HSE06 on r²SCAN geometries run on underdense amorphous InGaZnO4 of density 5.53 g/cm³, O atom (bonded to 1 In, 1 Ga and 1 Zn; 3.68 Å from the defect) at interstitial H (charge -1; as a hydroxyl; nearest metals Zn at 2.4 Å, Zn at 2.6 Å, In at 2.8 Å, Zn at 3.2 Å and In at 3.3 Å) (remark: such values missed their lab check; a learned potential made the glass; metals trap two of the electrons, and in HSE06 such forms are almost never as stable as charge +1; the sign means little, as η is near 1) finished: ¹⁷O quadrupolar coupling constant C_Q = -5.08 MHz